First-principles data

Task: estimate the rev-vdW-DF2 result for OH on Cl/Ir(111) at an Cl precoverage of 7.8 atoms/nm² (periodic surface cell of 1.03 square nanometres) (remark: this method missed its lab check on clean surfaces; the layer rearranges into a higher form than its reference, and a lower one may exist; the search may have missed a lower arrangement of the layer).
Answer: ΔE_form (ref. H2O(g) and H2(g)) 0.49 eV and adsorption energy difference from the bare surface (positive if weaker) 0.29 eV